Calculated properties

compound; symmetry; system; theory; remark; result
O vacancy with 2 added F atoms near the amorphous Al₂O₃/amorphous InGaZnO₄ interface; -; d_int = 0.2 Å (in a-InGaZnO₄, from interface #1); TASK; "one site in one model; a metastable level in HSE06; the same calculation in HSE06 missed its lab check"; +2/+1 CTL referenced to the VBM of amorphous InGaZnO₄ 0.35 eV
gas-phase dissociation nPrCHO → nPr + HCO; -; parent molecule: butanal; PBE0-D3(BJ)//ωB97X-D3(BJ); not checked against measurements; bond dissociation energy D_0 3.47 eV
amorphous InGaZnO4; -; "O atom (bonded to 1 Ga and 3 Zn; 3.55 Å from the defect) at an O vacancy (charge +2; the missing O was bonded to 1 In, 1 Ga and 2 Zn; nearest metals Ga at 2.0 Å, Zn at 2.1 Å, Zn at 2.2 Å, In at 2.4 Å and Ga at 3.5 Å)"; HSE06 on r2SCAN geometries; "such values missed their lab check; a learned potential made the glass"; ¹⁷O quadrupolar coupling constant C_Q -2.64 MHz
Al on W's site in a stack of monoclinic HfO2(010) between W(110) electrodes; -; electrode plane in contact with the oxide, interface 1, first shell of 2 O + 8 W, defect coverage 9.4×10¹³ cm⁻²; HSE06 hybrid DFT; "one site in one model; includes another atom's leaving its site; includes a wider rearrangement of the stack; a hybrid's energy for a metal is a doubtful reference; not checked against measurements"; formation energy at the electrode's Fermi level (against fcc Al and bcc W) -1.37 eV
gas-phase reaction SiCl3(NHtBu) → SiCl3(NH2) + Me2C=CH2; -; -; transition-state theory on CCSD(T)//PBE0-D3(BJ); not checked against measurements; "log10 of the high-pressure-limit rate constant in s⁻¹ at 200 °C -17.3; log10 of the high-pressure-limit rate constant in s⁻¹ at 300 °C -11.8; log10 of the high-pressure-limit rate constant in s⁻¹ at 400 °C -8.0"
Ga single atom + V_Se(top) in free-standing GaSe monolayer; -; -; rev-vdW-DF2 on r2SCAN+rVV10 geometries; "not checked against measurements; may not be converged"; penetration barrier through the sheet from the most stable site 2.25 eV
gas-phase ion-pair formation e⁻ + ZrCp(NH2)2 → Zr(NH2)2⁺ + Cp⁻ + e⁻; -; -; ωB97M-V//ωB97X-D3(BJ); not checked against measurements; 0 K thermochemical threshold energy 8.80 eV
TaRuTe4; Pmn21; r2SCAN structure, axes a < b < c; r2SCAN with spin–orbit coupling + Boltzmann transport with a constant relaxation time; "the same calculation in r2SCAN missed its lab check on Hall coefficients for a constant mean free path; without dispersion, so weakly bound layers or chains may lie too far apart; a component's sign depends on the scattering that is assumed; so anisotropic that a polycrystal's value can lie far from the mean"; "ordinary low-field Hall coefficient RH for B ∥ a at 295 K (negative for electrons) 59.7 ×10⁻¹⁰ m³/C; low-field ordinary Hall constant at 295 K for a field applied along the b direction (positive if hole-like) 12.8 ×10⁻¹⁰ m³/C; initial slope dρ_H/dB of the ordinary Hall resistivity at 295 K for B ∥ c (negative if electron-like) 9.52 ×10⁻¹⁰ m³/C; low-field ordinary Hall constant at 295 K, averaged over field directions (positive if hole-like) 27.4 ×10⁻¹⁰ m³/C"
an isolated pair of neutral Ne and Nb atoms; -; lowest electronic state found, positive if the Nb end is positive; scalar-relativistic r2SCAN; -; "dipole at 1.1 Å internuclear separation -2.05 D; dipole at 1.2 Å internuclear separation -2.06 D; dipole at 1.3 Å internuclear separation -2.29 D; dipole at 1.4 Å internuclear separation -3.73 D; dipole at 1.5 Å internuclear separation -2.96 D; dipole at 1.6 Å internuclear separation -2.42 D"
CCCCC(ads) → CCCC(ads) + C(ads) on θ-CuAl₂(001) with Al termination; -; -; optB88-vdW//rev-vdW-DF2; "the same calculation in rev-vdW-DF2 missed its lab check; the surface itself rearranges"; activation energy from the adsorbed reactant 1.74 eV
t-phase Hf₀.₅Zr₀.₅O₂ (space group P42/nmc) with 37.5 cation% Ti; -; σ = 0, single SQS configuration, Ti₁₂Hf₁₀Zr₁₀O₆₄; DFT (PBEsol); "not checked against measurements; the tetragonal cell is distorted, and is tetragonal only on average"; "smallest pseudocubic lattice constant 4.943 Å; middle pseudocubic lattice parameter 4.997 Å; pseudocubic long-axis length 5.234 Å"
the gas-phase dissociative electron attachment e⁻ + Zr(O)H → ZrH + O⁻; -; -; PBE0-D3(BJ)//ωB97X-D3(BJ); "not checked against measurements; a ground state's spin is unsure"; 0 K thermochemical threshold energy 6.34 eV
reaction VO(OH)₂(g) + e⁻ → V(OH)₂⁺(g) + O(g) + 2e⁻; -; -; ωB97M-V//ωB97X-D3(BJ); "not checked against measurements; unsure, as CCSD(T) disagrees"; 0 K thermochemical threshold energy 13.32 eV
the gas-phase dissociation ZrCl2(OiPr)⁺ → ZrCl2⁺ + OiPr; -; -; ωB97M-V//ωB97X-D3(BJ); not checked against measurements; dissociation energy (T = 0 K) 5.53 eV
silicon dangling bond with three oxygen neighbors close to the interface of nitrided SiO₂ with Si(001); -; 5.8 Å into the amorphous SiO2 from interface 1, total charge 0, reaction: Si-H → bare Si + H on a nearby anion; HISS; "one path at one site in one model; the same calculation in HSE06 missed its lab check"; "Ea (forward) 3.93 eV; activation energy for the reverse reaction, Ea,r 1.28 eV; reaction energy (negative = exothermic) 2.65 eV"
vapor-phase oxidative addition (OA) step RhCl(PF₃)₂ + H₂O → RhH(OH)Cl(PF₃)₂; -; -; ωB97X-D3(BJ); -; "first reactant's Hirshfeld charge on rhodium 0.13 e; r(O-H) for the reacting bond of reactant 2 0.96 Å; O–H Mayer bond order in the second reactant (reacting bond) 1.00; Hirshfeld charge on O in the second reactant -0.33 e"